Simulation summary

- amorphous In-Ga-O with In:Ga = 1:1, 19 non-hydroxyl O atoms (those within 4 Å of the defect) at an O vacancy holding two H (charge +2; as one H on metal and a hydroxyl; the missing O was bonded to 2 In and 1 Ga; nearest metals Ga at 1.9 Å, In at 2.3 Å, In at 2.3 Å, Ga at 3.6 Å and In at 3.7 Å): DFT (r2SCAN) (remark: not checked against measurements; a learned potential made the glass; without the cell's charged background, about 0.2 eV higher per unit of positive charge) mean initial-state ΔE_B(O 1s) relative to the same atoms with no defect 0.21 eV
- gaseous In(PH3), name: (phosphine)indium: B2GP-PLYP-D3(BJ)//ωB97X-D3(BJ) (remark: not checked against measurements) vertical ionization potential 5.22 eV, first adiabatic ionization energy 5.12 eV, VEA 0.20 eV, adiabatic electron affinity EA_ad 0.28 eV, first VDE of the corresponding monoanion 0.29 eV
- 4H-SiC in P63mc, Zn on Si's site, 4H polytype, hexagonal (h) Si site, neutral, 2 unpaired electrons, 1e20 defects/cm³, 300 K, relaxation-time approximation: r2SCAN + T-matrix and Boltzmann transport (remark: this method missed its lab check; leaves out scattering by the defect's spin or reorientation; rough, as its electronic state depends on the k-points) frequency at which the cumulative κ_L reaches 50% of its total 2.4 THz, phonon MFP Λ at κ_cum/κ_L = 50% 1700 nm
- WCl₅ adsorbed on the Ir(111)(2×2)-O surface with O in fcc hollows at 1/4 ML, 0.98 intact molecules per nm²: vdW-DF2 (remark: a bond of the surface opens) shortest bond length between an W atom of the adsorbate and an O atom of the surface 1.80 Å